First-principles data

decomposition of adsorbed cyclo[CH(SiH3)CHCHCHCH] to adsorbed cyclo[CH(SiH2)CHCHCHCH] and adsorbed H on Si-terminated IrSi(011) (cell axes b < a < c) by harmonic transition-state theory on rev-vdW-DF2 (remark: this method missed its lab check on barriers; it probably has a faster way to split; DFT didn't follow the whole path) → lg(k_fwd/s⁻¹) at 200 °C 4.7, lg(k_fwd/s⁻¹) at 300 °C 6.0, lg(k_fwd/s⁻¹) at 400 °C 6.9, log10(k_rev/s⁻¹) at 300 °C, per site at unit coverages -5.9, log10 of the reaction probability per gas-surface collision at 300 °C 0.0